Simulation summary

Crystal	System	Theory	Remark	Result
clean silicon (111) surface with a 2×2 array of adatoms	reaction Si2H6(g) → SiH3* + SiH3* (dissociative adsorption; SiH3 goes to the Si adatom and SiH3 to the Si rest atom) at an adatom and the nearest rest atom (bare Si and bare Si), in-plane supercell area 1.54 nm²	transition-state theory on rev-vdW-DF2//r2SCAN+rVV10	r2SCAN+rVV10 missed its lab check on barriers	lg(r/s⁻¹) per free surface site, gas → TS, 1 Torr, 400 °C 0.7; lg(r/s⁻¹) per free surface site, gas → TS, 1 Torr, 600 °C 1.1; lg(r/s⁻¹) per free surface site, gas → TS, 1 Torr, 800 °C 1.4; lg(r/s⁻¹) per free surface site, gas → TS, 1 Torr, 1000 °C 1.6; lg(k/s⁻¹), adsorbed state → TS, at 400 °C 7.6; lg(k/s⁻¹), adsorbed state → TS, at 600 °C 8.5
a-Ga2O3	O atom (bonded to 3 Ga; 2.68 Å from the defect) (the higher in coupling of 2 such) at an O vacancy holding one H (charge -1; as H on metal; the missing O was bonded to 3 Ga; nearest metals Ga at 1.6 Å, Ga at 1.6 Å, Ga at 2.1 Å, Ga at 3.3 Å and Ga at 3.4 Å)	r²SCAN	such values missed their lab check; a learned potential made the glass; metals trap two of the electrons, and in HSE06 such forms are almost never as stable as charge +1	C_Q (e²qQ/h) of ¹⁷O 6.69 MHz; electric field gradient asymmetry parameter 0.30
F-for-S substitution in a freestanding 1T-phase SnS2 monolayer	-	r2SCAN+rVV10 + SOC	depends on the cell's size; a carrier spreads over the cell; such values missed their lab check	(1+/0) defect level above the top of the valence band 1.55 eV; (1+/0) defect level below the bottom of the conduction band 0.41 eV; charge-state transition energy E(+1/0) on the absolute vacuum scale -5.56 eV
reaction of liquid water with GeH(SiH3)F-H (a cluster model of SiGe) that breaks the Ge-H bond	+3 explicit H2O, pure H2O, associative	DLPNO-CCSD(T)/CBS//B3LYP-D4 plus ωB97M-V/SMD solvation	this method missed its lab check; the change with temperature is unreliable; ωB97M-V's barriers for Ge and SiGe are far above those from measured etch rates	log10 of the Eyring rate constant per bond (s⁻¹) in pure water at 80 °C -11.5; log10 of the Eyring rate constant per bond (s⁻¹) in pure water at 160 °C -8.5
clean Mo(110) surface	band of the rock of CH2 bonded to C and S (mixed with the rock of CH3 bonded to C; one mode per cell) at the reacting site after the step EtSH → SEt* + H* (EtSH dissociates at a bond to H), 1.1 nm² per periodic cell	rev-vdW-DF2	not checked against measurements; the product may have lower forms	infrared band strength per cell for out-of-plane polarisation 0.0 km/mol
F_i in a-InGaZnO4 (quench rate 270 K/ps)	site occupied as fluoride at defect charge -1, F bound 1.98 Å from Ga and 2.18 Å from In, electron chemical potential at the CBM, ½F2 reference state	r²SCAN	a learned potential made the glass; not checked against measurements; one site in one model	charged-state formation energy (q = -1) -3.30 eV
SeH(CF3) → SeH + CF3 (gas phase)	-	B2GP-PLYP-D3(BJ)//ωB97X-D3(BJ)	not checked against measurements	bond dissociation energy D_0 2.62 eV
Si DB backed by three Si atoms near the Si(001)/HfSiO4 interface	0.6 Å into the Si from interface 2, the lower (001) face of Si against HfSiO4, Fermi level at the VBM of Si, against H2 molecules	HSE06	one site in one model; not checked against measurements	defect formation energy from the H-passivated site, charge state +1 1.10 eV; defect formation energy from the H-passivated site, charge state 0 1.19 eV; defect formation energy from the H-passivated site, charge state -1 2.04 eV